GaAl3As4 (space group R3m), -3% biaxial strain in the (0001) plane / WC / calculated direct band gap 1.380 eV [experimental value: unstrained Ga0.25Al0.75As (alloy, F-43m): smallest direct gap 2.42 eV (300 K, Schottky barrier photoresponse)]